First-principles data

Calculations on the (11-20) surface of Mn2NiAuSb2 [R3m] (8.6 Å film) with PBE yield a net spin moment of 1.48 Bohr magnetons per atom.
Calculations on CrTe [Fm3̄m] with PBE yield a lattice constant a of 5.723 Å.
With PBEsol, we obtain for a neutral germanium-on-silicon antisite (site 2 of 2) in ordered Ge₀.₅Si₂.₅N₄ [I4̄] (supercell size: 28 atoms, reference: pure elements) an E_form of 2.28 eV.
With RPBE, we obtain for KAgAlF₅ [Pmmm] a highest Gamma-point phonon wavenumber of the calculated cell of 595.9 cm-1.